First-principles data

| Compound | Symmetry | Case | Theory | Remark | Result |
|---|---|---|---|---|---|
| Ba8Mg4AsO11 | C2 | - | r²SCAN | doubtful | maximum spin magnetic moment on a single atom 0.213 μ_B |
| kagome-staircase nickel orthovanadate | - | lithium-on-vanadium substitution, on 1 of 4 sublattice sites | SOGGA | doubtful: the moment doesn't fit the electron count, so bands are partly filled on this k-mesh | total spin moment per cell 9.798 μ_B; maximum spin magnetic moment on a single atom 1.471 μ_B |
| In3GaAl6As6Sb4 | C2 | - | HSE06 | - | mean bond length at the Ga site for 4-fold coordination 2.490 Å; mean bond length at the In site for 4-fold coordination 2.639 Å |
| TiRu4Ge3 | Pmmm | - | r²SCAN | - | density of states within about 0.4 eV of the Fermi energy 0.196 states/eV per atom; Hill-averaged shear modulus G_H 88.66 GPa; Young's modulus (Voigt–Reuss–Hill average) 236.6 GPa; Hill-averaged Poisson ratio 0.334; longitudinal wave speed c_L in a polycrystal 5.942 km/s; polycrystalline transverse sound velocity 2.964 km/s |